Calculated properties

Q: What does r²SCAN+rVV10 give for HfSSe (space group P2_1/m) (-1.6% uniaxial strain along [001]) (remark: without LO-TO splitting)?
A: The top zone-centre optical mode is 318 cm-1.

Task: estimate the PBE0 result for TiSiC2 (space group P3m1) (+2% biaxial strain in the (0001) plane, other dimensions held).
Answer: calculated energy band gap 2.40 eV

Task: estimate the PBE result for ordered PbHf0.5Ti0.5O3 (space group P4mm) (+1.6% biaxial strain in the (001) plane, other dimensions held).
Answer: average nearest-neighbor distance 2.089 Å, minimum distance from O to its nearest neighbors 1.783 Å and distance from oxygen to the furthest atom in its first coordination sphere 2.087 Å

Task: estimate the PBEsol result for Co2Ga (space group Cmmm).
Answer: mean density of states in a window of roughly ±0.4 eV centred on E_F 1.298 states/eV per atom and largest local spin magnetic moment μ_spin 0.712 μ_B

Q: What does r2SCAN give for a two-dimensional (2D) nanosheet of YTeI (remark: doubtful)?
A: The E_vac − E_CBM is 4.12 eV.

Task: estimate the WC result for ScCu2AlO4 (space group P-3m1).
Answer: ΔH_f -2.30 eV per atom

Task: estimate the PBEsol result for CsCu3S2 (space group C2/m).
Answer: ρ 5.714 g cm⁻³, average nearest-neighbor distance 2.446 Å, cell length a 14.45 Å, lattice parameter b 3.856 Å, unit-cell parameter c 8.654 Å and conventional unit cell angle β 110.8 °

Task: estimate the SevenNet-l3i5 (machine-learned potential) result for Sr2HfTiO6 (space group I4/m).
Answer: ΔH_f -3.26 eV per atom

Task: estimate the PET-OMat-S (machine-learned potential) result for WC-type niobium nitride (+1.2% shear strain between [1-100] and [11-20]) (remark: without LO-TO splitting).
Answer: top zone-centre optical mode 531 cm-1

Task: estimate the PBE result for ScInAlN3 (space group Imm2) (-1.5% uniaxial strain along [100]).
Answer: cell length a 3.080 Å, lattice parameter b 4.559 Å, unit-cell parameter c 9.403 Å, ρ 5.753 g cm⁻³, average nearest-neighbor distance 2.124 Å and minimum distance from Sc to its nearest neighbors 2.140 Å

Q: What does MACE-MPA-0 (machine-learned potential) give for thortveitite-type magnesium pyrophosphate (-1.6% biaxial strain in the (001) plane)?
A: The E(ε) − E(0) is 3.319 meV/atom and the ⟨σ_∥⟩ (tension positive) is -3.085 GPa.

Q: What does PBE give for BaCaZr2O6 (space group P4/mmm) (at 12 GPa)?
A: The average volume per atom is 13.7 Å^3/atom.